GGA-PBEsol predicts that Pd₄AuCu (No. 123) has a bulk modulus K of 194 GPa. MACE-MPA-0 (machine-learned potential) predicts that SrCa3Pd4P4 (Pmm2) has a bulk modulus K of 75 GPa. DFT-LDA predicts that BaCaO₂ (No. 123) has a bulk modulus K of 99 GPa. r2SCAN meta-GGA gives NbV₂W₉ (No. 71) a bulk modulus K of 287 GPa. Stillinger-Weber (force field) gives Hg3S2Se (Cmc21) a bulk modulus K of 62 GPa. r2SCAN meta-GGA gives Ti₆CON (No. 102) a bulk modulus K of 202 GPa. PET-OMat-S (machine-learned potential) predicts that NbMo₃Cu₂Al₆ (No. 156) has a bulk modulus K of 151 GPa. MACE-MPA-0 (machine-learned potential) predicts that MoNi4 (I4/m) has a bulk modulus K of 221 GPa. GGA-PBEsol gives CaScZnGa (No. 216) a bulk modulus K of 59 GPa. GGA-PBEsol gives Sr₃Au₂Pb₄ (No. 12) a bulk modulus K of 42 GPa. GGA-PBEsol gives BaSrIn₂P₂ (No. 74) a bulk modulus K of 37 GPa. GGA-PBEsol gives TaNi2Zn (P4/mmm) a bulk modulus K of 195 GPa. EAM (force field) predicts that Fe₆Co₆NiPd (No. 38) has a bulk modulus K of 180 GPa. PET-OMat-S (machine-learned potential) predicts that Ti4FeNi (Cmmm) has a bulk modulus K of 139 GPa. PET-OMat-S (machine-learned potential) predicts that HfNb₂VN₄ (No. 156) has a bulk modulus K of 293 GPa. GGA-PBEsol gives Zn₈S₅Te₃ (No. 8) a bulk modulus K of 64 GPa. GGA-PBEsol predicts that Zr₂PtSi₂ (No. 71) has a bulk modulus K of 178 GPa. PET-MAD-S 1.6 (machine-learned potential) predicts that TiV₂Mo (No. 216) has a bulk modulus K of 149 GPa. GGA-PBEsol gives Cd6SSe4Te (C2) a bulk modulus K of 51 GPa. GGA-PBEsol predicts that BaCaNi₄Ge₂ (No. 187) has a bulk modulus K of 78 GPa. GGA-PBEsol gives Sb₂ScAlO₆ (No. 160) a bulk modulus K of 99 GPa. GGA-PBEsol predicts that Sc₆RuGe₂ (No. 189) has a bulk modulus K of 90 GPa. GGA-PBEsol predicts that Zr₃In (No. 194) has a bulk modulus K of 105 GPa. SevenNet-l3i5 (machine-learned potential) predicts that NiPd3Au2Zn2 (Fmmm) has a bulk modulus K of 152 GPa. GGA-PBEsol gives NbMnAs (No. 189) (remark: not the ground state) a bulk modulus K of 210 GPa. r2SCAN meta-GGA predicts that AgIrAu10 (P-1) has a bulk modulus K of 158 GPa. GGA-PBEsol gives HfNbPd (No. 129) a bulk modulus K of 161 GPa. HSE06 hybrid DFT gives Ba₈AuN₂ (No. 12) a bulk modulus K of 8 GPa. GGA-PBEsol predicts that tetragonal MnRh₂Sb has a bulk modulus K of 198 GPa. GGA-PBEsol gives BeZnGe₂As₄ (No. 82) a bulk modulus K of 72 GPa. GGA-PBEsol predicts that TaNb₅W₄Mo₄ (No. 38) has a bulk modulus K of 249 GPa. PET-MAD-S 1.6 (machine-learned potential) gives Nb2CSb (R-3m) a bulk modulus K of 165 GPa.